Simulation summary

Q: What does DFT-PBEsol give for BaMnIrAs<sub>2</sub>(100) surface [I-4m2, #119] (film 5.9 angstroms in thickness) (remark: not the ground state)?
A: The surface energy is 1.2 J/m².

Q: What does DFT-r2SCAN give for MoCo<sub>3</sub>Al<sub>2</sub>(101) surface [P4/mmm, #123] (film 13.1 angstroms in thickness)?
A: The surface energy is 3.0 J/m².

Task: estimate the N12 result for Ca<sub>4</sub>S<sub>3</sub>(10-11) surface [R-3m, #166] (film 10.2 angstroms in thickness) (remark: doubtful: it includes the strain energy of another functional's geometry).
Answer: surface energy 1.0 J/m²

Q: What does DFT-PBEsol give for TiSi(010) surface [Cmcm, #63] (film 4.7 angstroms in thickness)?
A: The surface energy is 1.9 J/m².

Task: estimate the SevenNet-0 (machine-learned potential) result for the (110) surface of IrPtNi3Al5 [P4mm] (4.1 Å film).
Answer: surface energy 1.5 J/m²

Task: estimate the DFT-HSE06 result for the (11-20) surface of Ti4Ru [R-3m] (6.6 Å film) (remark: doubtful: it includes the strain energy of another functional's geometry).
Answer: surface energy 2.4 J/m²

Q: What does DFT-r2SCAN give for ScZrRh<sub>2</sub>(110) surface [Fm-3m, #225] (film 9.1 angstroms in thickness)?
A: The surface energy is 1.5 J/m².

Task: estimate the DFT (LDA) result for the (110) surface of CsKPdH2 [I4mm] (6.0 Å film).
Answer: surface energy 0.3 J/m²

Task: estimate the MACE-MPA-0 (machine-learned potential) result for Ti<sub>2</sub>TaMn(110) surface [P4/mmm, #123] (film 8.4 angstroms in thickness).
Answer: surface energy 2.0 J/m²

Task: estimate the PET-OMat-S (machine-learned potential) result for CaYPt<sub>4</sub>In<sub>2</sub>(11-20) surface [P-6m2, #187] (film 11.3 angstroms in thickness).
Answer: surface energy 1.0 J/m²

Task: estimate the DFT-r2SCAN result for Ta<sub>2</sub>CN(11-20) surface [P-6m2, #187] (film 7.4 angstroms in thickness).
Answer: surface energy 2.9 J/m²

Task: estimate the r2SCAN+rVV10 result for Cu<sub>2</sub>O(100) surface [Cmcm, #63] (film 11.0 angstroms in thickness).
Answer: surface energy 0.7 J/m²

Task: estimate the PET-OMat-S (machine-learned potential) result for the (110) surface of PuIn [P4/mmm] (6.6 Å film).
Answer: surface energy 0.9 J/m²

Task: estimate the AM05 result for BaPdSi<sub>3</sub>(100) surface [I4mm, #107] (film 4.4 angstroms in thickness) (remark: doubtful: it includes the strain energy of another functional's geometry).
Answer: surface energy 1.0 J/m²

Task: estimate the PET-MAD-S 1.6 (machine-learned potential) result for V<sub>4</sub>MoIr<sub>5</sub>(110) surface [P4/mmm, #123] (film 5.8 angstroms in thickness).
Answer: surface energy 3.2 J/m²

Task: estimate the DFT-HSE06 result for ScAg<sub>3</sub>Zn<sub>2</sub>(10-10) surface [P6<sub>3</sub>/mmc, #194] (film 7.7 angstroms in thickness) (remark: doubtful: it includes the strain energy of another functional's geometry).
Answer: surface energy 1.1 J/m²